Simulation summary

When C26H22CuN8O12 (P-1) is calculated with HSE06, the computed band gap is 4.12 eV.

We ran HSE06 on trigonal TlNiRuCl₆ (P312) and found that its computed band gap is 1.94 eV.

We ran HSE06 on rhombohedral NaLiF₂ (R3̄m) and found that its computed band gap is 9.60 eV.

We ran HSE06 on Bi4CrS7 (C2/m) and found that its computed band gap is 0.76 eV.